First-principles data

formula  symmetry  system  functional  remark  result
wurtzite GaN  P63mc  Li on Ga's site next to interstitial H, net spin 2 μB at charge +1 and 1 μB at charge 0  HISS  -  configuration coordinate displacement ΔQ for the +1/0 transition 2.03 amu^½ Å; maximum ionic displacement between the +1 and 0 charge states 0.15 Å
gaseous SeMe(SH)  -  name: methyl(sulfanyl)selenium  ωB97M-V without VV10//ωB97X-D3(BJ)  not checked against measurements  electronic contribution to the mean static polarizability 9.64 Å3